Computed values

Calculations on HfO6Zr2 in #164 (at p = 2 GPa) with DFT (PBEsol) yield an average volume per atom of 10.7 Å3/atom.

Calculations on Ag2CuIS3Te in #8 with DFT (PBE) yield an average volume per atom of 25.4 Å3/atom.

With DFT (PBEsol), we obtain for BiKMg in #129 an average volume per atom of 33.0 Å3/atom.

Calculations on Mn2SeTe in R-3m with DFT (PBEsol) yield an average volume per atom of 20.4 Å3/atom.